Computed values

Be at the Σ3 (112)[1-10] symmetric tilt grain boundary in bcc Mo (one solute atom per 0.73 nm²) was studied in r2SCAN (remark: this method missed its lab check), where its segregation energy at the most stable site, relative to a substitutional site in bulk Mo (negative = favorable segregation) equals -0.18 eV.